Relaxed structures from a DFT study of these cases:
- an O vacancy with added N near the interface of amorphous HfO2 on amorphous SiO2
- an O vacancy near the interface of amorphous HfO2 on amorphous SiO2

They can include metastable forms and reference structures, such as a clean host or a free molecule. Learned potentials proposed many of the starting structures, and made any amorphous part.

A periodic cell (Hf40NO149Si35, charge +2, net moment 1 μB), relaxed in r2SCAN:
225
Lattice="11 0 0 0 11 0 0 0 24.3671" pbc="T T T"
Hf 8.018 7.339 0.116
Si 8.027 2.308 0.211
O 7.046 3.626 0.185
Hf 3.249 10.684 0.279
O 0.789 8.564 0.51
O 1.164 3.26 0.596
O 7.067 1.16 0.929
Hf 4.321 7.533 0.941
O 9.35 2.757 1.084
Hf 10.593 4.648 1.136
O 8.722 5.714 1.301
O 6.235 8.029 1.275
Hf 10.785 10.164 1.27
O 1.525 0.189 1.395
O 9.028 8.625 1.46
Hf 7.31 10.035 1.526
O 3.928 0.803 1.898
O 3.398 9.204 1.911
O 9.138 0.121 2.021
Hf 2.225 2.106 2.084
O 4.191 3.25 2.414
O 0.541 5.932 2.375
O 3.368 6.643 2.5
Hf 5.676 1.856 2.594
O 7.405 2.883 2.921
Hf 7.778 4.874 2.937
O 5.821 10.732 2.888
O 0.202 9.03 3.026
O 0.298 1.712 3.091
Hf 9.307 1.883 3.107
O 9.767 4.147 3.234
Hf 1.644 7.58 3.296
O 1.826 3.72 3.365
O 5.833 5.396 3.398
O 7.644 9.235 3.402
Hf 9.354 8.236 3.539
Hf 3.661 10.428 3.524
Hf 3.789 4.888 3.57
O 2.628 1.089 4.017
O 8.181 6.604 3.989
O 8.257 0.598 4.407
Hf 0.312 4.991 4.383
O 2.729 8.768 4.536
O 5.503 1.626 4.579
O 10.836 7.035 4.623
O 2.138 5.999 4.67
Hf 6.646 10.216 4.846
Hf 1.129 2 5.049
O 9.967 2.38 5.232
O 7.464 4.399 5.207
O 4.647 10.249 5.231
O 3.902 3.874 5.35
Hf 6.503 6.305 5.286
O 6.114 8.271 5.346
O 9.309 8.959 5.499
O 4.489 6.323 5.594
O 0.305 0.189 5.724
O 1.26 3.874 5.829
Hf 9.239 0.343 6.121
Hf 4.473 2.106 6.192
O 10.082 5.211 6.19
Hf 4.155 8.407 6.17
Hf 8.794 3.646 6.389
Hf 9.868 7.271 6.507
Hf 2.789 5.213 6.59
O 2.46 1.606 6.673
O 7.365 10.612 6.718
O 7.835 6.618 6.902
O 8.39 1.83 7.176
O 0.573 8.082 7.231
Hf 0.969 10.062 7.218
O 2.904 9.815 7.262
O 4.967 0.569 7.486
O 5.91 2.89 7.464
O 3.225 7.049 7.572
O 1.232 5.587 7.948
O 5.131 8.778 7.941
O 9.915 10.352 7.861
O 3.339 3.772 8.021
Hf 6.81 0.946 8.208
O 0.166 3.005 8.242
O 8.676 4.188 8.412
O 5.564 5.751 8.364
Hf 1.942 2.179 8.572
O 1.103 0.31 8.824
Hf 7.606 6.048 8.852
O 9.651 6.658 8.878
Hf 4.077 10.424 8.943
Hf 10.679 4.749 8.975
Hf 1.764 7.34 8.992
Hf 5.125 3.879 9.113
Hf 4.811 7.446 9.386
O 3.582 1.424 9.522
O 8.575 1.099 9.627
O 3.162 8.732 9.637
O 6.149 10.496 9.6
O 0.46 8.832 9.724
Hf 10.214 10.806 9.727
O 6.909 7.642 9.768
O 6.128 2.226 9.963
O 6.872 4.614 10.175
O 3.281 6.263 10.197
Hf 8.093 2.998 10.325
O 0.761 5.962 10.43
O 9.111 9.3 10.642
N 0.935 2.418 10.768
O 3.896 3.796 10.847
O 9.807 4.019 10.755
Hf 10.302 7.558 10.806
O 10.946 1.469 10.956
Hf 7.088 9.372 10.973
O 5.119 8.444 11.285
O 3.988 10.756 11.336
Hf 4.356 1.795 11.453
Hf 2.557 5.121 11.648
O 8.793 6.616 11.766
Si 4.2 9.421 12.222
O 7.479 10.896 12.154
O 8.413 2.366 12.306
Hf 10.51 2.96 12.42
O 0.366 7.609 12.455
O 2.814 2.194 12.582
O 5.848 1.879 12.756
O 2.917 8.754 12.943
Si 7.315 1.262 12.971
O 7.189 8.201 12.953
O 0.929 4.428 13.113
O 3.482 5.944 13.136
Si 8.31 7.026 13.23
O 5.217 9.813 13.462
O 0.416 1.826 13.719
Si 2.001 1.575 13.831
O 2.229 -0.001 13.86
Si 0.027 7.66 14.022
O 7.713 5.795 14.09
O 9.417 7.779 14.143
Si 6.187 8.741 14.178
O 9.718 4.173 14.279
Si 2.27 9.468 14.272
O 7.684 1.011 14.523
Si 4.359 6.102 14.494
O 5.383 7.385 14.523
Si 0.299 4.742 14.627
O 0.807 8.911 14.648
O 5.103 4.665 14.667
O 0.453 6.318 14.821
O 2.675 2.275 15.098
Si 8.385 4.766 15.149
O 7.174 9.474 15.228
O 3.217 9.285 15.549
Si 7.838 10.916 15.704
O 7.24 3.789 15.751
O 3.488 6.3 15.854
Si 5.616 3.908 16.017
O 0.716 4.003 15.975
O 9.388 10.945 16.193
O 4.952 2.452 16.305
O 9.139 5.484 16.366
Si 3.395 2.026 16.514
O 0.388 1.513 16.908
O 7.055 0.33 17.044
O 3.103 0.522 16.992
Si 3.423 9.947 17.006
Si 0.956 3.011 17.252
O 5.114 4.817 17.279
Si 4.207 6.179 17.316
O 4.973 9.891 17.319
Si 10.096 0.69 17.464
O 2.554 2.979 17.53
O 5.274 7.36 17.588
Si 8.952 5.74 17.962
O 2.581 9.088 18.068
Si 6.258 10.399 18.085
O 9.202 1.825 18.236
O 7.632 6.577 18.176
O 3.082 6.424 18.452
O 10.232 6.558 18.475
O 0.188 3.506 18.59
O 7.034 9.053 18.554
O 10.428 10.58 18.595
O 8.722 4.349 18.733
Si 6.474 7.539 18.656
Si 9.687 3.118 19.098
Si 2.654 7.861 19.126
O 5.954 0.268 19.399
O 1.206 7.683 19.748
Si 10.678 7.244 19.866
Si 9.886 10.195 20.08
O 6 7.122 20.151
O 9.824 8.585 20.198
O 3.69 8.301 20.303
O 8.418 10.8 20.362
Si 6.977 0.478 20.626
O 9.606 2.871 20.705
O 7.134 2.063 20.833
O 10.464 6.154 21.058
Si 4.784 7.472 21.171
O 10.908 10.845 21.163
Si 8.294 2.818 21.658
O 4.014 6.164 21.736
O 6.303 10.845 21.939
O 7.758 4.28 22.089
O 5.429 8.382 22.366
O 1.034 7.476 22.54
Si 0.406 0.268 22.627
O 0.945 1.813 22.634
Si 10.664 6.547 22.621
O 2.571 4.042 22.8
O 5.173 4.103 22.811
Si 3.863 5.057 22.927
Si 6.106 9.703 23.028
O 1.719 10.23 22.986
O 8.52 1.996 23.059
O 9.407 7.401 23.129
Si 6.654 4.559 23.251
Si 1.914 2.759 23.546
Si 1.61 8.597 23.508
O 10.833 5.324 23.678
O 6.703 6.098 23.665
O 7.484 9.349 23.831
O 10.399 10.914 23.813
O 3.188 8.545 23.874
O 3.002 1.742 24.205
O 5.189 10.292 24.241
O 3.873 5.86 24.327

A periodic cell (Hf40NO149Si35, charge +3), relaxed in r2SCAN:
225
Lattice="11 0 0 0 11 0 0 0 24.3671" pbc="T T T"
Hf 8.025 7.314 0.116
Si 8.004 2.3 0.206
O 7.008 3.608 0.18
Hf 3.26 10.658 0.241
O 0.772 8.555 0.495
O 1.179 3.228 0.605
O 7.046 1.147 0.926
Hf 4.33 7.518 0.923
O 9.329 2.74 1.084
Hf 10.598 4.601 1.117
O 1.544 0.157 1.343
O 8.732 5.695 1.323
O 6.244 8.005 1.301
Hf 10.785 10.16 1.267
O 9.027 8.6 1.464
Hf 7.29 9.997 1.518
O 3.945 0.769 1.873
O 3.388 9.164 1.89
O 9.104 0.085 2.006
Hf 2.219 2.029 2.064
O 4.175 3.234 2.434
O 0.599 5.823 2.374
O 3.389 6.608 2.494
Hf 5.674 1.831 2.565
O 7.389 2.878 2.92
O 5.826 10.705 2.893
Hf 7.812 4.853 2.956
O 0.22 8.989 3.012
O 0.261 1.571 3.066
Hf 9.297 1.845 3.094
O 9.771 4.101 3.231
Hf 1.642 7.519 3.281
O 5.865 5.396 3.43
O 7.648 9.21 3.419
O 1.75 3.539 3.476
Hf 9.36 8.219 3.512
Hf 3.686 10.364 3.498
Hf 3.868 4.891 3.572
O 2.596 0.97 3.939
O 8.214 6.58 4.045
O 8.275 0.58 4.42
Hf 0.337 4.883 4.385
O 2.762 8.68 4.521
O 5.543 1.589 4.568
O 10.862 6.971 4.562
O 2.153 5.901 4.67
Hf 6.655 10.2 4.854
Hf 1.169 1.933 5.004
O 10.009 2.37 5.24
O 7.467 4.365 5.248
O 4.655 10.199 5.229
O 3.954 3.865 5.342
Hf 6.534 6.283 5.329
O 6.153 8.245 5.397
O 9.389 8.95 5.49
O 4.509 6.301 5.58
O 0.367 0.149 5.828
O 1.282 3.766 5.96
Hf 9.295 0.304 6.107
O 10.123 5.148 6.141
Hf 4.607 2.138 6.191
Hf 4.16 8.368 6.153
Hf 8.807 3.626 6.424
Hf 9.911 7.207 6.412
O 2.614 1.558 6.542
Hf 2.803 5.162 6.575
O 7.405 10.599 6.72
O 7.931 6.582 6.93
O 8.498 1.79 7.205
O 0.587 7.93 7.227
O 2.892 9.77 7.295
Hf 0.939 9.939 7.323
O 5.026 0.572 7.498
O 6.064 2.885 7.495
O 3.198 6.998 7.532
O 3.486 3.711 7.949
O 5.144 8.739 7.949
O 9.907 10.381 7.931
O 1.305 5.39 8.128
Hf 6.881 0.917 8.213
O 5.652 5.763 8.337
Hf 2.128 2.138 8.398
O 8.795 4.161 8.49
O 0.156 2.823 8.678
O 1.15 0.335 8.808
Hf 7.703 6.055 8.879
Hf 4.131 10.364 8.926
O 9.726 6.605 9.046
Hf 1.828 7.279 9.011
Hf 5.204 3.901 9.115
Hf 10.744 4.764 9.261
Hf 4.892 7.416 9.417
O 3.589 1.393 9.474
O 0.546 8.845 9.614
O 6.216 10.473 9.589
O 8.604 1.161 9.67
O 3.224 8.659 9.659
Hf 10.268 10.976 9.737
O 6.993 7.655 9.773
O 6.138 2.231 10.012
N 0.794 2.778 10.063
O 6.896 4.651 10.19
O 3.372 6.177 10.159
Hf 8.071 3.025 10.375
O 0.843 6.04 10.587
O 9.213 9.451 10.678
O 0.045 1.866 10.837
O 3.967 3.77 10.814
Hf 10.361 7.705 10.835
O 9.697 4.123 10.976
Hf 7.163 9.386 10.986
O 5.186 8.449 11.285
O 3.994 10.736 11.265
Hf 4.312 1.791 11.425
Hf 2.576 5.062 11.605
O 8.857 6.777 11.824
Si 4.224 9.422 12.188
O 7.416 10.944 12.151
O 2.628 2.234 12.391
O 8.31 2.383 12.393
O 0.356 7.843 12.498
Hf 10.314 3.009 12.591
O 5.726 1.873 12.802
O 2.949 8.75 12.92
Si 7.195 1.262 13.024
O 7.217 8.294 12.997
O 0.84 4.366 13.144
O 3.418 5.936 13.095
Si 8.352 7.141 13.294
O 5.207 9.862 13.435
O 0.316 1.692 13.605
Si 1.927 1.57 13.703
O 2.3 0.018 13.776
O 7.733 5.89 14.114
Si 0.043 7.773 14.069
O 9.436 7.891 14.237
Si 6.141 8.779 14.183
O 9.662 4.194 14.328
Si 2.34 9.495 14.254
Si 4.314 6.128 14.443
O 5.335 7.406 14.434
O 7.565 1.008 14.567
O 5.076 4.704 14.607
Si 0.266 4.79 14.65
O 0.89 8.964 14.727
O 0.443 6.364 14.766
O 2.582 2.329 14.954
Si 8.331 4.831 15.184
O 7.066 9.487 15.3
O 3.323 9.311 15.509
O 7.182 3.842 15.739
O 3.444 6.333 15.798
Si 7.728 10.933 15.768
Si 5.549 3.937 15.967
O 0.657 4.049 15.993
O 4.872 2.477 16.18
O 9.281 10.972 16.236
Si 3.314 2.048 16.373
O 9.126 5.508 16.39
O 3.018 0.537 16.822
O 0.304 1.541 16.881
Si 3.359 9.975 16.987
O 6.931 0.366 17.091
Si 0.903 3.022 17.245
O 5.034 4.829 17.23
Si 4.164 6.216 17.264
O 2.509 2.974 17.437
Si 10.03 0.715 17.484
O 5.26 7.379 17.505
O 4.839 9.939 17.521
Si 8.928 5.771 17.985
O 2.45 9.107 17.991
O 7.601 6.601 18.159
Si 6.186 10.433 18.171
O 9.158 1.856 18.269
O 3.043 6.476 18.396
O 10.207 6.597 18.478
O 0.173 3.512 18.6
Si 6.427 7.557 18.616
O 6.986 9.076 18.558
O 10.388 10.603 18.604
O 8.711 4.383 18.763
Si 9.671 3.146 19.122
Si 2.6 7.904 19.079
O 5.93 0.288 19.495
O 1.183 7.701 19.757
Si 10.656 7.263 19.876
O 5.928 7.107 20.092
Si 9.865 10.209 20.094
O 3.656 8.342 20.242
O 9.801 8.6 20.219
O 8.403 10.816 20.399
Si 6.979 0.515 20.689
O 9.617 2.904 20.729
O 7.141 2.104 20.854
O 10.451 6.151 21.049
Si 4.734 7.498 21.121
O 10.903 10.855 21.162
Si 8.306 2.849 21.678
O 3.965 6.204 21.722
O 6.328 10.908 22.028
O 7.775 4.309 22.122
O 5.419 8.417 22.294
O 1.038 7.44 22.542
Si 0.407 0.262 22.626
O 0.95 1.804 22.639
Si 10.667 6.516 22.615
O 2.566 4.039 22.794
O 5.165 4.132 22.764
Si 3.845 5.074 22.897
Si 6.115 9.688 23.025
O 1.715 10.212 22.97
O 8.524 2.003 23.065
O 9.414 7.364 23.139
Si 6.635 4.566 23.254
Si 1.93 2.747 23.539
Si 1.602 8.578 23.497
O 10.831 5.282 23.665
O 6.672 6.098 23.698
O 7.489 9.301 23.823
O 10.401 10.91 23.817
O 3.185 8.531 23.855
O 3.022 1.725 24.188
O 3.86 5.855 24.31
O 5.212 10.221 24.281

A periodic cell (Hf40NO149Si35, charge +3, net moment 2 μB), relaxed in r2SCAN:
225
Lattice="11 0 0 0 11 0 0 0 24.3671" pbc="T T T"
Hf 8.022 7.335 0.101
Si 8.014 2.311 0.207
O 7.028 3.626 0.199
Hf 3.247 10.675 0.246
O 0.774 8.563 0.49
O 1.166 3.255 0.587
O 7.056 1.159 0.924
Hf 4.331 7.537 0.908
O 9.341 2.762 1.074
Hf 10.603 4.643 1.128
O 8.733 5.717 1.297
O 6.243 8.029 1.274
Hf 10.782 10.164 1.258
O 1.536 0.173 1.363
O 9.034 8.621 1.444
Hf 7.306 10.023 1.506
O 3.944 0.785 1.865
O 3.376 9.177 1.909
O 9.125 0.115 2.007
Hf 2.229 2.075 2.04
O 4.183 3.243 2.381
O 0.568 5.913 2.38
O 3.395 6.635 2.482
Hf 5.68 1.849 2.556
O 7.404 2.882 2.914
Hf 7.793 4.868 2.921
O 5.831 10.728 2.881
O 0.285 1.681 3.045
O 0.215 9.012 3.011
Hf 9.304 1.878 3.084
O 9.775 4.149 3.227
Hf 1.675 7.577 3.269
O 1.806 3.652 3.394
O 5.843 5.389 3.405
O 7.657 9.223 3.388
Hf 3.814 4.878 3.53
Hf 9.366 8.219 3.511
Hf 3.68 10.412 3.499
O 2.618 1.049 3.953
O 8.195 6.59 3.993
O 8.27 0.596 4.404
Hf 0.326 4.982 4.385
O 2.736 8.754 4.548
O 5.522 1.631 4.554
O 10.85 7.022 4.622
O 2.165 5.978 4.651
Hf 6.668 10.204 4.827
Hf 1.153 2.023 4.965
O 9.985 2.398 5.214
O 7.474 4.387 5.216
O 4.672 10.235 5.212
O 3.944 3.891 5.32
Hf 6.525 6.294 5.286
O 6.151 8.264 5.36
O 9.335 8.952 5.473
O 4.514 6.334 5.616
O 0.326 0.207 5.683
O 1.29 3.862 5.851
Hf 9.269 0.338 6.096
Hf 4.558 2.151 6.172
O 10.107 5.197 6.206
Hf 4.187 8.409 6.162
Hf 8.809 3.639 6.391
Hf 9.887 7.271 6.482
O 2.531 1.589 6.566
Hf 2.827 5.22 6.566
O 7.388 10.61 6.707
O 7.868 6.597 6.916
Hf 1.008 10.038 7.127
O 8.462 1.812 7.197
O 0.595 8.059 7.241
O 2.939 9.822 7.244
O 4.987 0.602 7.491
O 6.013 2.894 7.46
O 3.252 7.048 7.591
O 9.941 10.271 7.811
O 5.154 8.785 7.945
O 3.425 3.737 7.957
O 1.281 5.569 7.967
Hf 6.85 0.916 8.194
Hf 2.029 2.134 8.407
O 0.27 2.987 8.355
O 5.589 5.741 8.393
O 8.755 4.159 8.453
O 1.115 0.283 8.736
Hf 7.64 6.044 8.868
O 9.677 6.632 8.935
Hf 4.103 10.422 8.935
Hf 10.745 4.745 8.993
Hf 1.78 7.343 8.998
Hf 5.183 3.861 9.108
Hf 4.826 7.445 9.378
O 3.571 1.441 9.519
O 8.624 1.047 9.632
O 3.164 8.745 9.621
O 6.169 10.491 9.589
Hf 10.243 10.688 9.673
O 6.92 7.626 9.784
O 0.458 8.815 9.767
O 6.169 2.207 9.98
O 6.942 4.58 10.167
O 3.288 6.293 10.23
Hf 8.153 2.954 10.278
O 0.782 5.928 10.458
O 9.105 9.252 10.649
N 0.997 2.027 10.781
O 3.928 3.825 10.82
O 9.961 3.85 10.806
Hf 10.305 7.52 10.841
Hf 7.088 9.373 10.978
O 10.992 1.295 11.05
O 5.116 8.47 11.268
O 3.988 10.787 11.325
Hf 4.333 1.826 11.455
Hf 2.585 5.14 11.658
O 8.804 6.562 11.809
Si 4.198 9.445 12.209
O 7.466 10.912 12.151
O 8.352 2.391 12.338
O 0.386 7.561 12.479
O 2.794 2.332 12.589
Hf 10.322 3.041 12.637
O 5.791 1.87 12.783
O 7.176 8.197 12.95
O 2.905 8.79 12.92
Si 7.256 1.255 12.988
O 0.838 4.45 13.166
O 3.464 5.962 13.163
Si 8.3 7.032 13.251
O 5.216 9.827 13.45
O 0.396 1.839 13.685
O 2.25 0.058 13.789
Si 1.997 1.632 13.815
Si 0.022 7.696 14.034
O 7.691 5.824 14.137
O 9.409 7.812 14.135
Si 6.177 8.755 14.18
Si 2.256 9.528 14.236
O 9.674 4.189 14.351
O 7.657 1.029 14.531
Si 4.34 6.128 14.525
O 5.364 7.41 14.537
O 0.782 8.988 14.599
O 5.084 4.692 14.698
Si 0.285 4.803 14.699
O 0.431 6.376 14.884
O 2.628 2.3 15.115
Si 8.328 4.805 15.219
O 7.172 9.49 15.218
O 3.18 9.334 15.524
Si 7.827 10.93 15.712
O 7.2 3.817 15.811
O 3.457 6.327 15.874
O 0.69 4.036 16.023
Si 5.57 3.927 16.055
O 9.38 10.98 16.182
O 4.916 2.464 16.311
O 9.132 5.508 16.402
Si 3.361 2.041 16.529
O 0.367 1.539 16.924
O 3.07 0.538 17.001
Si 3.406 9.966 16.994
O 7.052 0.339 17.056
Si 0.935 3.029 17.296
O 5.056 4.827 17.314
Si 4.162 6.197 17.345
O 4.964 9.916 17.271
Si 10.069 0.714 17.472
O 2.534 2.997 17.551
O 5.234 7.374 17.606
Si 8.934 5.769 17.998
O 2.582 9.097 18.059
Si 6.229 10.413 18.082
O 9.176 1.857 18.233
O 7.601 6.593 18.172
O 3.035 6.44 18.475
O 10.214 6.597 18.484
O 0.169 3.521 18.629
O 6.996 9.066 18.561
O 10.384 10.594 18.595
Si 6.444 7.551 18.665
O 8.706 4.378 18.766
Si 9.661 3.135 19.118
Si 2.631 7.889 19.139
O 5.91 0.281 19.392
O 1.177 7.75 19.756
Si 10.659 7.277 19.877
Si 9.844 10.21 20.083
O 5.983 7.125 20.159
O 9.781 8.601 20.214
O 3.675 8.316 20.314
O 8.376 10.819 20.358
Si 6.931 0.487 20.624
O 9.572 2.866 20.717
O 7.087 2.072 20.844
O 10.463 6.161 21.047
Si 4.764 7.472 21.174
O 10.871 10.861 21.158
Si 8.258 2.818 21.663
O 3.994 6.161 21.726
O 6.261 10.836 21.932
O 7.737 4.282 22.104
O 5.416 8.364 22.382
O 1.04 7.462 22.531
Si 0.388 0.273 22.616
O 0.93 1.816 22.622
Si 10.668 6.537 22.613
O 2.555 4.043 22.783
O 5.155 4.102 22.819
Si 3.843 5.057 22.916
Si 6.101 9.691 23.023
O 1.702 10.229 22.962
O 8.491 1.989 23.058
O 9.41 7.388 23.121
Si 6.633 4.561 23.264
Si 1.905 2.757 23.526
Si 1.598 8.598 23.489
O 10.837 5.315 23.671
O 6.681 6.096 23.687
O 7.489 9.343 23.812
O 10.39 10.923 23.813
O 3.178 8.557 23.859
O 2.995 1.737 24.184
O 3.848 5.865 24.314
O 5.199 10.263 24.26

A periodic cell (Hf40NO149Si35, charge +1), relaxed in r2SCAN:
225
Lattice="11 0 0 0 11 0 0 0 24.3671" pbc="T T T"
Hf 8.012 7.352 0.148
O 7.026 3.637 0.193
Si 8.018 2.333 0.259
Hf 3.237 10.74 0.332
O 0.804 8.59 0.521
O 1.154 3.275 0.59
O 7.076 1.177 0.98
Hf 4.317 7.584 0.956
O 9.34 2.785 1.125
Hf 10.605 4.665 1.147
O 6.235 8.049 1.284
Hf 10.792 10.197 1.258
O 1.495 0.265 1.399
O 8.709 5.75 1.371
O 9.033 8.67 1.443
Hf 7.299 10.056 1.539
O 3.368 9.258 1.941
O 9.171 0.149 2.048
O 3.921 0.849 1.953
Hf 2.247 2.197 2.144
O 0.532 6.003 2.319
O 4.277 3.284 2.448
O 3.403 6.702 2.516
Hf 5.695 1.878 2.704
O 5.807 10.725 2.918
O 7.438 2.902 3.001
O 0.204 9.087 3.018
Hf 9.319 1.892 3.148
Hf 7.842 4.901 3.052
O 0.348 1.85 3.168
O 1.946 3.944 3.174
O 9.818 4.147 3.249
Hf 1.648 7.635 3.286
O 7.618 9.191 3.375
O 5.921 5.402 3.494
Hf 9.362 8.247 3.509
Hf 3.831 4.943 3.584
Hf 3.658 10.476 3.57
O 2.592 1.124 4.073
O 8.251 6.606 4.133
Hf 0.385 5.009 4.314
O 8.213 0.561 4.399
O 10.879 7.072 4.547
O 2.719 8.799 4.548
O 5.405 1.613 4.646
O 2.157 6.051 4.681
Hf 6.633 10.142 4.856
Hf 1.076 1.879 5.202
O 9.947 2.247 5.255
O 3.902 3.866 5.322
O 4.649 10.201 5.261
O 7.588 4.379 5.353
Hf 6.532 6.226 5.432
O 6.125 8.203 5.382
O 9.311 8.987 5.442
O 4.493 6.289 5.551
O 1.292 3.827 5.697
O 0.274 0.078 5.837
Hf 9.186 0.267 6.109
O 10.156 5.219 6.1
Hf 4.147 8.358 6.145
Hf 4.388 2.144 6.303
Hf 9.887 7.232 6.402
Hf 8.971 3.584 6.504
Hf 2.792 5.166 6.567
O 7.311 10.58 6.715
O 2.405 1.601 6.781
O 7.956 6.681 6.954
O 8.377 1.768 7.196
O 0.574 7.989 7.197
O 2.837 9.758 7.351
Hf 0.905 9.976 7.363
O 4.933 0.543 7.524
O 5.908 2.866 7.479
O 3.239 7.009 7.503
O 5.122 8.76 7.921
O 9.765 10.219 7.881
O 0.027 2.981 7.97
O 3.403 3.706 7.951
O 1.282 5.496 7.977
Hf 6.768 0.958 8.204
O 5.726 5.756 8.179
O 8.697 4.137 8.487
Hf 1.786 2.203 8.733
O 0.91 0.333 8.895
Hf 7.738 6.039 8.876
Hf 1.788 7.314 8.917
O 9.747 6.553 9.01
Hf 4.068 10.366 8.971
Hf 5.14 3.962 9.084
Hf 10.812 4.63 9.092
Hf 4.887 7.376 9.33
O 3.464 1.324 9.534
O 0.481 8.862 9.596
O 6.17 10.486 9.627
O 8.665 1.18 9.692
O 3.211 8.589 9.68
Hf 10.086 10.762 9.672
O 6.961 7.621 9.763
O 6.139 2.226 9.907
O 3.499 5.982 9.944
O 6.85 4.678 10.196
N 1.272 3.583 10.342
Hf 8.044 3.05 10.371
O 0.944 6.19 10.484
O 9.099 9.242 10.603
O 0.683 2.275 10.75
O 9.706 4.094 10.848
Hf 10.392 7.588 10.821
O 4.132 3.708 10.879
Hf 7.084 9.322 10.992
O 5.152 8.342 11.268
O 3.982 10.652 11.276
Hf 4.403 1.735 11.389
Hf 2.599 4.97 11.413
O 8.938 6.633 11.868
O 7.622 10.844 12.136
Si 4.21 9.331 12.171
O 8.496 2.325 12.336
Hf 10.561 3.025 12.374
O 2.836 2.1 12.507
O 0.334 7.866 12.516
O 5.926 1.796 12.674
Si 7.391 1.199 12.948
O 3.389 5.859 13.019
O 7.236 8.185 12.965
O 2.972 8.67 12.974
O 0.9 4.301 13.218
Si 8.388 7.059 13.299
O 0.361 1.556 13.408
O 5.263 9.786 13.364
Si 1.952 1.467 13.694
O 2.327 10.927 13.885
O 7.74 5.837 14.142
Si 0.045 7.727 14.082
Si 6.153 8.679 14.133
O 9.675 4.131 14.318
Si 4.274 6.051 14.346
O 9.434 7.85 14.26
Si 2.38 9.4 14.316
O 5.316 7.329 14.375
O 7.658 0.936 14.519
O 5.061 4.638 14.548
Si 0.243 4.726 14.669
O 0.409 6.304 14.769
O 0.939 8.856 14.801
O 2.431 2.26 15.013
Si 8.342 4.734 15.162
O 7.062 9.403 15.259
O 3.395 9.242 15.563
O 7.164 3.751 15.691
O 3.447 6.278 15.74
Si 7.695 10.863 15.721
Si 5.532 3.884 15.904
O 4.806 2.446 16.138
O 0.626 4.039 16.051
O 9.205 10.884 16.321
Si 3.259 2 16.373
O 9.081 5.401 16.419
O 3.021 0.481 16.834
O 0.236 1.509 16.878
O 6.774 0.318 16.96
Si 3.339 9.922 17.034
O 5.055 4.798 17.173
Si 4.196 6.193 17.187
Si 0.868 2.976 17.256
O 5.302 7.355 17.419
Si 9.988 0.672 17.511
O 2.471 2.901 17.475
O 4.741 9.881 17.756
Si 8.897 5.699 18.002
O 2.363 9.052 17.979
Si 6.172 10.416 18.149
O 7.592 6.558 18.202
O 9.114 1.797 18.322
O 3.105 6.46 18.351
O 10.176 6.527 18.5
O 7.021 9.069 18.473
O 0.146 3.446 18.627
Si 6.428 7.559 18.57
O 10.411 10.584 18.629
O 8.681 4.326 18.809
Si 2.591 7.85 19.056
Si 9.649 3.093 19.159
O 6.042 0.315 19.458
O 1.196 7.554 19.738
Si 10.652 7.205 19.882
O 5.898 7.174 20.053
Si 9.912 10.187 20.124
O 3.609 8.336 20.235
O 9.856 8.578 20.222
O 8.45 10.776 20.466
Si 7.032 0.506 20.701
O 9.641 2.877 20.77
O 7.186 2.094 20.876
O 10.429 6.146 21.094
Si 4.719 7.533 21.113
O 10.966 10.851 21.162
Si 8.328 2.846 21.723
O 3.983 6.224 21.724
O 6.312 10.921 22.008
O 7.787 4.31 22.128
O 5.398 8.458 22.28
O 1.016 7.516 22.545
Si 0.433 0.294 22.633
O 0.98 1.835 22.635
Si 10.649 6.578 22.645
O 2.581 4.081 22.815
O 5.179 4.162 22.781
Si 3.865 5.111 22.921
Si 6.083 9.727 23.038
O 1.738 10.261 23.006
O 8.535 2.016 23.114
O 9.396 7.434 23.152
Si 6.656 4.586 23.268
Si 1.62 8.625 23.517
Si 1.935 2.787 23.562
O 10.817 5.351 23.691
O 6.706 6.126 23.671
O 7.456 9.349 23.834
O 10.399 10.935 23.792
O 3.192 8.57 23.884
O 3.034 1.785 24.22
O 3.891 5.911 24.322
O 5.171 10.289 24.268
